DFT results

Calculations on α-CF₄ with HSE06+D3 yield a calculated band gap of 11.80 eV.
Calculations on BaPb₂Ta₂O₈ (R3m, #160) with SevenNet-l3i5+D3(BJ) (machine-learned potential) yield a lowest optical phonon at the zone centre (negative if imaginary) of -49.61 cm⁻¹.
With GAM, we obtain for PbSrCrSnO₆ (F4̄3m, #216) (same cell size and shape as BaSrCrSnO₆) (remark: doubtful: the average over energy may be far from the value at the Fermi level itself, and can even change the other way) a density of states within about 0.2 eV of the Fermi level of 0.463 states/eV per atom.
Calculations on Sr2RuCuZn6 (C2/m) (+2% biaxial strain in the (001) plane) with r²SCAN yield a density of states within about 0.2 eV of the Fermi level of 0.396 states/eV per atom, an energy relative to the unstrained cell of 3.575 meV/atom and a mean in-plane stress, positive in tension of 1.308 GPa.
With HSE12, we obtain for CuAl₃In₂Se₈ (P4̄, #81) a reflectance at 589 nm of 19.95 %, a refractive index at 589 nm of 2.614, an extinction coefficient at 589 nm of 0.002, a refractive index at 193 nm of 2.659 and an extinction coefficient at 193 nm of 1.317.
Calculations on As4Te3S3 (Cm) (+2.4% biaxial strain in the (001) plane) with r2SCAN+D3(BJ) yield a volume of 26.0 Å³/atom.
Calculations on Ti₄O₅ (I4/m, #87) (uniaxial [001] strain of +1%) with r²SCAN yield a density of states within about 0.2 eV of the Fermi level of 0.413 states/eV per atom, an energy relative to the unstrained cell of 1.348 meV/atom and a uniaxial stress, positive in tension of 4.353 GPa.
Calculations on MnPt₃Ni₄ (P4/mmm, #123) (+1% equibiaxial strain in (001), other strain components zero) with HSE12s (remark: not the ground state) yield a magnetic moment of 1.21 μB/atom.
Calculations on wurtzite CdO (P63mc) (started as wurtzite) with HSE06 yield a calculated smallest direct gap of 1.114 eV. Measurements on CdO (Fm-3m) find a smallest direct gap of 2.29 eV (polycrystal, Burstein-shifted, degenerate n-type, 0.9-1.6e20 electrons per cm3, photocurrent quantum-yield spectra).
With PET-OMat-S (machine-learned potential), we obtain for LuTlSe₂ (R3̄m, #166) a formation energy of -1.36 eV/atom.
With LDA, we obtain for VPt₃ (Pm3̄m, #221) (P = 6 GPa) a calculated band gap of 0.00 eV.
With PBEsol, we obtain for MgCo₂O₃ (Cmmm, #65) (remark: without LO-TO splitting) a highest zone-center phonon of 683 cm-1.
With r²SCAN, we obtain for Mg₂Hg₂ZnTe₅ (R3m, #160) (ordered R3m structure with 0% unlike-atom pairs) a volume of 33.4 Å³/atom.
Calculations on K₃SeF (Pm3̄m, #221) (same cell size and shape as K₃TeF) with GW (G0W0 from LDA) yield a calculated smallest direct gap of 3.392 eV.
Calculations on YCo5 (P6/mmm) (+1% uniaxial strain along [11-20]) with PBEsol yield a mean transverse strain of -0.310 %.
Calculations on Ca2PbI6 (P-31m) with HSE06+D3 yield a lattice constant a of 7.900 Å, a lattice constant c of 7.147 Å, a density of 4.508 g/cm³ and a mean distance to the nearest neighbour of 3.156 Å.